We ran rev-vdW-DF2 on TiReS4 (space group P-6m2) (at 4 GPa) and found that its change in cell volume is -6.659 %.

We ran DFT (PBEsol) on Ba4P2FCl (space group C2/m) (+0.5% biaxial strain in the (010) plane) and found that its a-axis lattice constant is 14.43 angstrom, its b is 4.526 angstrom, its lattice parameter c is 7.926 angstrom, its density is 4.344 g/cm3, its avg. NN distance r_NN is 3.139 angstrom and its shortest Ba nearest-neighbour distance is 3.120 angstrom.

We ran HSE06@PBE on PtHgO2 (space group P21/c) and found that its calculated bandgap is 1.32 eV.

When CaCl2-type CaBr2 (space group Pnnm) (-1.2% biaxial strain in the (100) plane) is calculated with vdW-DF-cx, the lowest q = 0 optical phonon frequency ν_opt (minus sign if imaginary) is 38.07 1/cm.

We ran DFT (PBEsol) on HfTiNb2N4 (space group P2/m) (-1% uniaxial strain along [001]) and found that its density of states N(E) averaged over approximately E_F ± 0.2 eV is 0.390 states/eV per atom, its E(ε) − E(0) is 1.235 meV atom⁻¹ and its uniaxial tensile stress (negative in compression) is -3.791 GPa.

We ran PET-MAD-S 1.6 (machine-learned potential) on ScAlO3 perovskite (space group Pnma) (+2.4% biaxial strain in the (001) plane, other dimensions held) and found that its E(ε) − E(0) is 16.34 meV atom⁻¹ and its avg. in-plane stress (+ = tension) is 11.12 GPa.

We ran r2SCAN meta-GGA on La2NiIn5Ga5 (space group I-4m2) (+1.6% biaxial strain in the (001) plane, other dimensions held) and found that its density of states N(E) averaged over approximately E_F ± 0.4 eV is 0.336 states/eV per atom.

When Ba2HfSi2O8 (space group P4bm) is calculated with DFT-LDA, the atomic volume is 14.6 Å³ per atom.